DFT results

[DFT (PBEsol)] Ba2ZnO3 (Cmc21): E_f = -2.25 eV atom⁻¹